DFT results

orthorhombic AuAgCs2I3Cl3 (Fmm2)
functional: SCAN
remark: doubtful: it includes the strain energy of another functional's geometry
energy relative to the composition-weighted average of Cs2Au2I3Cl3 and Cs2Ag2I3Cl3 in their Fmm2 forms: -1.875 meV per atom